OH-terminated α-cristobalite SiO2(101) bearing 4.9 single Si–OH groups per square nanometer, C atom (in a molecule with no bond to the surface; bonded to 3 H and N; one of 8 alike) of intact adsorbed Mo(NMe2)4, coverage 0.61 per nm² by PBEsol ΔSCF on r²SCAN+rVV10 geometries (remark: not checked against measurements) -> core-level C 1s binding-energy shift relative to C bonded to 3 H and N in gaseous Mo(NMe2)4 0.06 eV
(0001) face of wurtzite-structure ZnO after hydroxylation, carrying 5.6 OH bridges per nm², C atom (bonded to O and Mo, and to O of the surface) of intact adsorbed Mo(CO)6, coverage 0.92 per nm² by r²SCAN ΔSCF on r²SCAN+rVV10 geometries (remark: not checked against measurements; the slab has an unscreened polarization field; a bond of the surface opens; less sure, as electrons probably drifted into a level that the hole pulls down) -> C 1s XPS binding-energy shift w.r.t. C bonded to O and Mo in gas-phase hexacarbonylmolybdenum(0) -3.69 eV, final-state (screening) part of the C 1s shift (relative to C bonded to O and Mo in gaseous hexacarbonylmolybdenum) -1.48 eV
TiSi2(001) (Strukturbericht C54, clean surface), C atom (in C2H6N; bonded to 3 H and N; one of 2 alike) of reacted ZrCp(NMe2)3 (split into C9H17N2Zr (on Si and Ti) and C2H6N (on Ti)), coverage 0.64 per nm² by RPBE ΔSCF on r²SCAN+rVV10 geometries (remark: not checked against measurements; the thin slab distorts; the surface is metastable, as it has a lower form; other products may be lower) -> C 1s XPS chemical shift vs. C bonded to 3 H and N in gas-phase CpZr[N(CH3)2]3 (adsorbate-free surface work function added) -1.72 eV
adsorbate-free W(110), C atom (bonded to 2 H, N and C) of intact adsorbed BuNH2, coverage 0.88 per nm² by PBEsol ΔSCF on r²SCAN+rVV10 geometries (remark: not checked against measurements) -> core-level C 1s binding-energy shift (relative to C bonded to 2 H, N and C in gaseous BuNH2, after adding the adsorbate-free surface's work function) -0.47 eV
Ru(0001)-(2×2) with 0.25 ML of O in hcp sites, C atom (bonded to H and 2 C, and to Ru of the surface; C-C 1.45 to 1.53 Å, C-surface Ru 2.18 Å; one of 2 alike) of intact adsorbed CpH, coverage 0.99 per nm² by PBEsol ΔSCF on r²SCAN+rVV10 geometries (remark: not checked against measurements; a bond of the surface opens) -> core-level C 1s binding-energy shift (relative to C bonded to H and 2 C in gaseous CpH, a mean over 2 such atoms, after adding the adsorbate-free surface's work function) -1.32 eV
amorphous HfO2 bearing 6.7 OH groups per square nanometer, C atom (bonded to 3 H and N; one of 4 alike) of intact adsorbed SiH2(NMe2)2, coverage 0.84 per nm² by r²SCAN ΔSCF on r²SCAN+rVV10 geometries (remark: not checked against measurements; one small patch, and a learned potential made the glass) -> core-level C 1s binding-energy shift (relative to C bonded to 3 H and N in gaseous SiH2(NMe2)2) -1.12 eV, initial-state part of the C 1s shift (relative to C bonded to 3 H and N in gaseous SiH2(NMe2)2) 0.17 eV, final-state (screening) part of the C 1s shift (relative to C bonded to 3 H and N in gaseous SiH2(NMe2)2) -1.29 eV
clean TiN(100) surface, C atom (bonded to 2 H, N and C) of intact adsorbed HNEtMe, coverage 0.86 per nm² by PBEsol ΔSCF on r²SCAN+rVV10 geometries (remark: not checked against measurements; the hole is probably overscreened in this small cell) -> core-level C 1s binding-energy shift (relative to C bonded to 2 H, N and C in gaseous HNEtMe, after adding the adsorbate-free surface's work function) -1.31 eV
p(2×2)-O/Pt(111) (0.25 ML, fcc hollow), C atom (in C9H9O3Ru; bonded to 2 H and C, and to Pt of the surface) of the adsorbed product of the step Ru(dmbd)(CO)3 → C9H9O3Ru* + H* (Ru(dmbd)(CO)3 dissociates at a C-H bond of one of the diene's methyls; dmbd = 2,3-dimethylbutadiene), coverage 0.94 per nm² by r²SCAN ΔSCF on r²SCAN+rVV10 geometries (remark: not checked against measurements; the program warned about the relaxation's electronic state; the product may have lower forms) -> core-level C 1s binding-energy shift (relative to C bonded to 2 H, C and Ru in gaseous Ru(dmbd)(CO)3, after adding the adsorbate-free surface's work function) -0.73 eV, initial-state part of the C 1s shift (relative to C bonded to 2 H, C and Ru in gaseous Ru(dmbd)(CO)3, after adding the adsorbate-free surface's work function) 1.45 eV, final-state (screening) part of the C 1s shift (relative to C bonded to 2 H, C and Ru in gaseous Ru(dmbd)(CO)3, after adding the adsorbate-free surface's work function) -2.18 eV
adsorbate-free Mo(110), C atom (bonded to N and 3 C; one of 2 alike) of intact adsorbed W(NtBu)2(NMe2)2, coverage 0.65 per nm² by RPBE ΔSCF on r²SCAN+rVV10 geometries (remark: not checked against measurements; partly dissociated, with a bond stretched by over 18%; at best metastable, as a reacted form is lower) -> core-level C 1s binding-energy shift (relative to C bonded to N and 3 C in gaseous W(NtBu)2(NMe2)2, after adding the adsorbate-free surface's work function) -0.54 eV
(OH + H)/Ge(100)-(2×1) (one pair per dimer, all OH on one side of the row), C atom (in C5H2F6O2; bonded to 2 C and O) of reacted hexafluoroacetylacetone (enol) (turned into C5H3F6O3 (with OH from the slab, on Ge)), coverage 0.78 per nm² by r²SCAN ΔSCF on r²SCAN+rVV10 geometries (remark: not checked against measurements; other products may be lower; less sure, as electrons probably drifted into a level that the hole pulls down) -> XPS chemical shift of C 1s referenced to C bound to O and 2 C in gaseous Hhfac, with bond lengths to heavy atoms of 1.31, 1.36 and 1.52 Å -2.57 eV, final-state (screening) part of the C 1s shift (relative to C bonded to O and 2 C in gaseous Hhfac, 1.31, 1.36 and 1.52 Å from its heavy neighbours) -1.27 eV
amorphous InGaZnO4 bearing 6.9 OH groups per square nanometer, C atom (in C6H18HfN3; bonded to 3 H and N; C-N 1.47 Å) of the adsorbed product of the step O-H* + Hf(NMe2)4 → O-Hf(NMe2)3* + HNMe2, coverage 0.86 per nm² by HSE06 ΔSCF on r²SCAN+rVV10 geometries (remark: not checked against measurements; one small patch, and a learned potential made the glass; the surface is metastable, as it has a lower form; the product may have lower forms) -> core-level C 1s binding-energy shift relative to C bonded to 3 H and N in gaseous Hf(NMe2)4, a mean over 8 such atoms -0.07 eV
nitrided SiO2 on the polar faces of 4H-SiC, C atom (bonded to 4 Si at 1.86 to 2.00 Å; 2.8 Å from the defect's centre; 1.3 Å into the 4H-SiC from the interface at the Si face (0001) of 4H-SiC) at interstitial H (charge -1; 1.5 Å into the amorphous SiO2 from the interface at the Si face (0001) of 4H-SiC) in a stack by PBEsol ΔSCF on HSE06 geometries (remark: atoms' shifts narrowly missed their lab check; one small model of the interface; includes a wider rearrangement of the stack; atoms move off their sites) -> C 1s binding energy shift with respect to the same atom without the defect 0.49 eV, C 1s initial-state shift referenced to the same atom without the defect 0.69 eV, core-hole screening contribution to the C 1s shift with respect to the same atom in the absence of the defect -0.20 eV
p(2×2) asymmetric-dimer phase of clean Si0.5Ge0.5(100), C atom (in CO; bonded to O, and to Si of the surface) of reacted Mo(CO)6 (split into C5MoO5 (on Ge and Si) and CO (on Si)), coverage 0.82 per nm² by HSE06 ΔSCF on r²SCAN+rVV10 geometries (remark: not checked against measurements; one random arrangement of the alloy; other products may be lower; less sure, as electrons probably drifted into a level that the hole pulls down) -> C 1s XPS binding-energy shift w.r.t. C bonded to O and Mo in gas-phase hexacarbonylmolybdenum(0) -1.69 eV
hydroxylated α-Al2O3(0001), with 15.3 bridging OH per nm², C atom (in a molecule with no bond to the surface; bonded to H, 2 C and Ru; one of 10 alike) of intact adsorbed RuCp2, coverage 0.73 per nm² by HSE06 ΔSCF on r²SCAN+rVV10 geometries (remark: not checked against measurements) -> core-level C 1s binding-energy shift (relative to C bonded to H, 2 C and Ru in gaseous RuCp2) -0.88 eV
clean AlN(10-10) surface, C atom (in C2H6N; bonded to 3 H and N; C-N 1.45 Å) of reacted HfCp(NMe2)3 (split into C9H17HfN2 (on Al and N) and C2H6N (on Al)), coverage 0.59 per nm² by r²SCAN ΔSCF on r²SCAN+rVV10 geometries (remark: not checked against measurements; other products may be lower) -> C 1s binding energy shift vs. C bound to 3 H and N in HfCp(NMe2)3 vapor -0.81 eV, initial-state contribution to the C 1s core-level shift relative to C bonded to 3 H and N in gas-phase HfCp(NMe2)3 0.11 eV, core-hole screening contribution to the C 1s BE shift (referenced to C with 3 H and one N as bonded neighbors in HfCp(NMe2)3 vapor) -0.92 eV
hydroxylated β-Ga2O3(010), with 5.8 terminal OH and 5.8 bridging OH per nm², C atom (in C6H18HfN3; bonded to 3 H and N; one of 6 alike) of the adsorbed product of the step O-H* + Hf(NMe2)4 → O-Hf(NMe2)3* + HNMe2, coverage 0.73 per nm² by HSE06 ΔSCF on r²SCAN+rVV10 geometries (remark: not checked against measurements; the product may have lower forms) -> core-level C 1s binding-energy shift relative to C bonded to 3 H and N in gaseous Hf(NMe2)4, a mean over 8 such atoms -0.85 eV
4H-CSi [P63mc], nitrogen–titanium complex (NC–TiSi), 4H polytype, charge +1, on the C site with 4 Si at 1.88 to 1.90 Å and the Si site with 4 C at 1.88 to 1.89 Å, atom: C with 3 Si at 1.87 to 1.88 Å and 1 Ti at 1.98 Å, 2.0 Å from the defect by r²SCAN ΔSCF (remark: such values missed their lab check) -> C 1s BE shift referenced to the same crystallographic site in the pristine host 0.02 eV, C 1s core-level binding energy shift relative to the average over C sites in the perfect crystal 0.00 eV, C 1s BE shift due to initial-state effects, relative to the same lattice site in the pristine bulk 0.20 eV, final-state term of the C 1s CLS (referenced to the equivalent site in the defect-free bulk) -0.18 eV
pristine p(2×2)-reconstructed Si(100) with buckled dimers, C atom (bonded to N and 2 C; one of 2 alike) of intact adsorbed benzotriazole, coverage 0.85 per nm² by HSE06 ΔSCF on r²SCAN+rVV10 geometries (remark: not checked against measurements; less sure, as electrons probably drifted into a level that the hole pulls down) -> core-level C 1s binding-energy shift (relative to C bonded to N and 2 C in gaseous benzotriazole, a mean over 2 such atoms) -0.41 eV
adsorbate-free Ir(111), C atom (in a molecule with no bond to the surface; bonded to 3 H and C; one of 4 alike) of intact adsorbed SiH3(NiPr2), coverage 0.98 per nm² by PBEsol ΔSCF on r²SCAN+rVV10 geometries (remark: not checked against measurements; at best metastable, as a reacted form is lower) -> work-function-corrected C 1s BE shift (adsorbate-free surface Φ added) relative to C bonded to 3 H and C in gas-phase SiH3(NiPr2) -1.21 eV
clean MgO(100) surface, C atom (bonded to 2 H, N and C; one of 4 alike) of intact adsorbed Hf(NEtMe)4, coverage 0.71 per nm² by r²SCAN ΔSCF on r²SCAN+rVV10 geometries (remark: not checked against measurements) -> C 1s binding energy shift relative to C bonded to 2 H, N and C in gas-phase Hf(NEtMe)4 -0.71 eV, ΔE_IS(C 1s) relative to C bonded to 2 H, N and C in gaseous Hf(NEtMe)4 0.14 eV, core-hole screening contribution to the C 1s BE shift, referenced to C bonded to 2 H, N and C in gaseous tetrakis(ethylmethylamino)hafnium -0.85 eV
bare rutile TiO2(110), C atom (in C2H5; bonded to 3 H and C) of the adsorbed product of the step ZnEt2 → ZnEt* + Et*, coverage 0.87 per nm² by HSE06 ΔSCF on r²SCAN+rVV10 geometries (remark: not checked against measurements; the product may have lower forms) -> ΔBE(C 1s) relative to the C bonded to 3 H and C in gaseous diethylzinc -0.40 eV
adsorbate-free Cu(100), C atom (bonded to H and 2 O) of intact adsorbed HCOOH, coverage 0.99 per nm² by r²SCAN ΔSCF on r²SCAN+rVV10 geometries (remark: not checked against measurements) -> work-function-corrected C 1s binding-energy shift (φ of the adsorbate-free surface added) relative to C coordinated by H and 2 O in the free HCOOH molecule -3.47 eV, initial-state part of the C 1s shift (relative to C bonded to H and 2 O in gaseous HCOOH, after adding the adsorbate-free surface's work function) 1.19 eV, final-state (screening) part of the C 1s shift (relative to C bonded to H and 2 O in gaseous HCOOH, after adding the adsorbate-free surface's work function) -4.66 eV
bare Ta(110), C atom (in C3H9Si; bonded to 3 H and Si, and to Ta of the surface; one of 2 alike) of reacted SiMe3Cl (split into C3H9Si (on Ta) and Cl (on Ta)), coverage 0.81 per nm² by r²SCAN ΔSCF on r²SCAN+rVV10 geometries (remark: not checked against measurements; other products may be lower) -> C 1s core-level shift relative to C bonded to 3 H and Si in gas-phase SiMe3Cl (adsorbate-free surface's work function added) -1.35 eV, initial-state part of the C 1s shift (relative to C bonded to 3 H and Si in gaseous SiMe3Cl, after adding the adsorbate-free surface's work function) 1.57 eV, final-state (screening) part of the C 1s shift (relative to C bonded to 3 H and Si in gaseous SiMe3Cl, after adding the adsorbate-free surface's work function) -2.92 eV